Calculated properties

With LDA, we obtain for Na3PS2Se2 (Fmm2) a volume of 21.2 Å³/atom.
With GLLB-SC, we obtain for trigonal ScGaN₂ (#156) (ε_biax = +1% in the (11-20) plane) (remark: doubtful) a hole mass (harmonic mean over directions) of 1.126 m_e.
With MACE-MPA-0 (machine-learned potential), we obtain for half-Heusler ScPdSb a lowest optical phonon at the zone centre (negative if imaginary) of 159.1 cm⁻¹.
Calculations on tetragonal MnRu₂Al (#139) (ε_biax = -1% in the (001) plane) with r²SCAN+rVV10 yield a density of states within about 0.4 eV of the Fermi level of 0.428 states/eV per atom and a largest spin moment on one atom of 2.826 μB.